an O vacancy with Mg in place of Hf beside it near the interface of amorphous HfO2 on amorphous SiO2 (in the amorphous HfO2, 1.2 Å away from interface 1) was studied in HISS (remark: one site in one model; a metastable level in HSE06; a nearby site is lower; a lower state of another sort isn't counted; the same calculation in HSE06 missed its lab check), where its (-1/-2) charge transition level above the a-HfO2 VBM equals 5.20 eV.
Within TASK, V_O with 2 added F near the a-HfO2/a-Al2O3 interface (in the amorphous Al2O3, 0.1 Å away from interface 1) (remark: one site in one model; includes a wider rearrangement of the stack; involves a charge at which the stack's own anions bond to each other; its depth differs with its charge; the same calculation in HSE06 missed its lab check) is found to have a (+2/0) charge transition level above the a-HfO2 VBM of 0.39 eV.